DFT results

Calculations on the recoil ejection of O from the surface of initially bare TiN(100), then modified (N replaced by 2 O: 2.8 per nm²) (kick along the outward normal to the O atom, which has 1 O-Ti bond to the surface and is outermost, 0.71 nm² cell at 0 K) with r2SCAN molecular dynamics (remark: not checked against measurements) yield an estimated kinetic energy remaining in the outward motion of O once free of the surface, given a recoil of 8.519 eV of 0.24 eV and an estimated kinetic energy remaining in the outward motion of O once free of the surface, given a recoil of 10.73 eV of 2.73 eV.